DFT results

R-3m RbSmS2(0001) on Fm-3m MgO(100) was studied in r²SCAN+rVV10 with HSE06 band edges (remark: 4f levels left out), where its valence band offset Ev(RbSmS2) − Ev(MgO) equals 3.92 eV and its conduction band offset Ec(RbSmS2) − Ec(MgO) equals 0.320 eV. Within r²SCAN+rVV10 with HSE06 band edges, BaF2 (111) grown on ScAl3N4 (010) [wurtzite (11-20)] is found to have a valence band offset Ev(BaF2) − Ev(ScAl3N4) of -4.39 eV and a conduction band offset Ec(BaF2) − Ec(ScAl3N4) of -0.596 eV. AlInN2 (010) [wurtzite (10-10)] grown on InN (11-20), lattice match 2 was studied in r²SCAN+rVV10 with HSE06 band edges, where its valence band offset Ev(AlInN2) − Ev(InN) equals -0.463 eV and its conduction band offset Ec(AlInN2) − Ec(InN) equals 1.37 eV. K3OI (100) grown on hexagonal GaN (11-20) was studied in r²SCAN+rVV10 with HSE06 band edges, where its valence band offset Ev(K3OI) − Ev(GaN) equals -0.608 eV and its conduction band offset Ec(K3OI) − Ec(GaN) equals -1.45 eV. Within r²SCAN+rVV10 with HSE06 band edges, hexagonal BN (0001) grown on monoclinic Ga2O3 (100) is found to have a valence band offset Ev(BN) − Ev(Ga2O3) of 1.41 eV and a conduction band offset Ec(BN) − Ec(Ga2O3) of 2.76 eV. CaZnF4 (001) grown on CdP2 (100) was studied in r²SCAN+rVV10 with HSE06 band edges, where its valence band offset Ev(CaZnF4) − Ev(CdP2) equals -5.79 eV and its conduction band offset Ec(CaZnF4) − Ec(CdP2) equals -0.0834 eV. Within r²SCAN+rVV10 with HSE06 band edges, IrP3 (100) grown on LaN (100) is found to have a valence band offset Ev(IrP3) − Ev(LaN) of 1.05 eV and a conduction band offset Ec(IrP3) − Ec(LaN) of 1.10 eV. CaF2 (110) grown on HoAuSn (110) was studied in r²SCAN+rVV10 with HSE06 band edges (remark: 4f levels left out), where its valence band offset Ev(CaF2) − Ev(HoAuSn) equals -6.60 eV and its conduction band offset Ec(CaF2) − Ec(HoAuSn) equals 2.86 eV. InSb (100) grown on BaSnO3 (100) was studied in r²SCAN+rVV10 with HSE06 band edges, where its valence band offset Ev(InSb) − Ev(BaSnO3) equals 2.83 eV and its conduction band offset Ec(InSb) − Ec(BaSnO3) equals 0.332 eV. Within r²SCAN+rVV10 with HSE06 band edges, HfO2 (011) (Pbca) grown on hexagonal CuAlO2 (11-20) is found to have a valence band offset Ev(HfO2) − Ev(CuAlO2) of -1.68 eV and a conduction band offset Ec(HfO2) − Ec(CuAlO2) of 0.823 eV. Within r²SCAN+rVV10 with HSE06 band edges, GaS (0001) grown on AlF3 (0001) is found to have a valence band offset Ev(GaS) − Ev(AlF3) of 8.36 eV and a conduction band offset Ec(GaS) − Ec(AlF3) of -0.111 eV. AlGaAs2 (001) [zincblende (100)] grown on SiO2 (001) (I-42d) was studied in r²SCAN+rVV10 with HSE06 band edges, where its valence band offset Ev(AlGaAs2) − Ev(SiO2) equals 4.85 eV and its conduction band offset Ec(AlGaAs2) − Ec(SiO2) equals -1.23 eV.